[DFT (PBE)] LiS₃Ta (R3c, #161) (remark: doubtful): direction-averaged optical dielectric constant = 14.27, directionally averaged long-wavelength refractive index = 3.777
[DFT (PBE)] AgAlSSe (R3m, #160), -3% isotropic strain within the (0001) plane (remark: without LO-TO splitting): ω_max(Γ) = 531 cm⁻¹